Simulation summary

trigonal ordered MoS1.5Se0.5 (P3m1, No. 156), +3.6% shear strain between [11-20] and [0001] by PBE+D3(BJ) -> average nearest-neighbor distance 2.419 angstrom, shortest Mo–neighbor distance in the first coordination shell 2.395 angstrom, longest Mo bond length in the first coordination shell 2.518 angstrom
rhombohedral InScO3 (R32, No. 155), on the lattice of InGaO3 by PBEsol -> average nearest-neighbor distance 2.037 angstrom, mean bond length between the Sc site and its 6 nearest neighbours 2.072 angstrom
monoclinic Pt3Zn3Sn2 (Pm, No. 6), +2.4% shear strain between [010] and [100] by PBEsol -> average nearest-neighbor distance 2.619 angstrom, shortest Pt–neighbor distance in the first coordination shell 2.539 angstrom, longest Pt bond length in the first coordination shell 3.224 angstrom
monoclinic K2SbNbO6 (Pm, No. 6), +3% shear strain between [100] and [010] by r²SCAN -> average nearest-neighbor distance 2.110 angstrom, shortest Sb–neighbor distance in the first coordination shell 1.977 angstrom, longest Sb bond length in the first coordination shell 2.004 angstrom
GeSc2Se2Te2, atomically thin sheet by PBE -> average nearest-neighbor distance 2.732 angstrom, thickness between the outermost atoms 11.28 angstrom, unit-cell parameter a 3.994 angstrom, mean bond length between the Sc site and its 6 nearest neighbours 2.840 angstrom
monoclinic ScInAl2N4 (P2/m, No. 10), +3.6% shear strain between [001] and [010] by PBEsol -> average nearest-neighbor distance 2.099 angstrom, shortest In–neighbor distance in the first coordination shell 2.240 angstrom, longest In bond length in the first coordination shell 2.294 angstrom
orthorhombic MgHg2ZnSe4 (Pmm2, No. 25), on the lattice of MgHg2ZnS4 by PBEsol -> average nearest-neighbor distance 2.443 angstrom, mean bond length between the Se site and its 4 nearest neighbours 2.468 angstrom
tetragonal CoNiSi4 (P4/mmm, No. 123), -4.5% biaxial strain in the (001) plane, other dimensions held by PBEsol -> average nearest-neighbor distance 2.232 angstrom, shortest Co–neighbor distance in the first coordination shell 2.228 angstrom, longest Co bond length in the first coordination shell 2.228 angstrom
MgGeN2 (R3m), +1.6% biaxial strain in the (0001) plane, other dimensions held by PBEsol -> average nearest-neighbor distance 1.891 angstrom, shortest Mg–neighbor distance in the first coordination shell 2.013 angstrom, longest Mg bond length in the first coordination shell 2.158 angstrom
trigonal ordered Sn1.5Si1.5C (P3m1, No. 156), on the lattice of Ge3Si3C2 by LDA -> average nearest-neighbor distance 2.160 angstrom, mean first-shell distance at the Sn site 2.277 angstrom
monoclinic HfTiNb2N4 (P2/m, No. 10), +1% uniaxial strain along [001], other dimensions held by PBEsol -> average nearest-neighbor distance 2.169 angstrom, shortest Ti–neighbor distance in the first coordination shell 2.144 angstrom, longest Ti bond length in the first coordination shell 2.153 angstrom
WC-type NbN (P-6m2), on the lattice of WN by PBEsol -> average nearest-neighbor distance 2.185 angstrom, mean bond length between the Nb site and its 6 nearest neighbours 2.185 angstrom